harmonic transition-state theory on RPBE//rev-vdW-DF2 gives *CCH₂OH → *CCHOH + *H over Ir(111) a log10 kf(200 °C) in s⁻¹ of 6.4, a log10 kf(300 °C) in s⁻¹ of 7.4, a log10 kf(400 °C) in s⁻¹ of 8.1 and a log10 of the reverse rate constant in s⁻¹ at 300 °C, per site at unit coverages of 6.2.
harmonic transition-state theory on r2SCAN+rVV10//rev-vdW-DF2 gives the reaction Ru(Me-amd)2* + O* → Ru(CH3NC(CH2)NCH3)(Me-amd)* + OH* on Ru(10-11) (Me-amd: N,N'-dimethylacetamidinate) (remark: the same calculation in rev-vdW-DF2 missed its lab check on barriers; a lower path, on which other bonds change too, may exist) a log10(kf/s⁻¹) at 200 °C, per site at unit coverages of -0.5, a log10(kf/s⁻¹) at 300 °C, per site at unit coverages of 1.9, a log10(kf/s⁻¹) at 400 °C, per site at unit coverages of 3.7 and a log10 of the reverse rate constant in s⁻¹ at 300 °C, per site at unit coverages of 1.9.
harmonic transition-state theory on RPBE//rev-vdW-DF2 gives *BH₂N(CH₃)₂ → *BHN(CH₃)₂ + *H over Mo(110) a log10 kf(200 °C) in s⁻¹ of 9.9, a log10 kf(300 °C) in s⁻¹ of 10.6, a log10 kf(400 °C) in s⁻¹ of 11.1, a log10 of the reverse rate constant in s⁻¹ at 300 °C, per site at unit coverages of 8.4 and a log₁₀ of the surface reaction probability per collision from the gas phase at 300 °C of 0.0.
harmonic transition-state theory on rev-vdW-DF2 predicts that *HN(CH₃)₂ → *N(CH₃)₂ + *H over Rh(111) (remark: this method missed its lab check on barriers) has a log10 kf(200 °C) in s⁻¹ of 3.3, a log10 kf(300 °C) in s⁻¹ of 5.1, a log10 kf(400 °C) in s⁻¹ of 6.4, a log10 of the reverse rate constant in s⁻¹ at 300 °C, per site at unit coverages of 5.0 and a log₁₀ of the surface reaction probability per collision from the gas phase at 300 °C of -0.5.
harmonic transition-state theory on RPBE//rev-vdW-DF2 gives the reaction Ni(Cp)* → Ni(cyclo[CCHCHCHCH])* + H* on Al/Ni-terminated NiAl(110) a log10 kf(200 °C) in s⁻¹ of -7.8, a log10 kf(300 °C) in s⁻¹ of -4.2, a log10 kf(400 °C) in s⁻¹ of -1.7 and a log10 of the reverse rate constant in s⁻¹ at 300 °C, per site at unit coverages of 6.3.